{"formula": "Fe-Pd compound Fe2Pd", "sg": "Fd-3m, #227", "xc": "r2SCAN meta-GGA", "mean Bader basin volume (Fe) [Å³]": 11.1, "mean Bader basin volume (Pd) [Å³]": 17.0}